Calculated properties

compound & space group & system & theory & calculated E$_g$ [eV] \\
\hline
Ga7AlTeSe7 & P3m1 & at 2 GPa & GW (G0W0 from r2SCAN) & 1.54 \\
Ga2AlN2P & Imm2 & - & DFT-HSE06 & 1.14 \\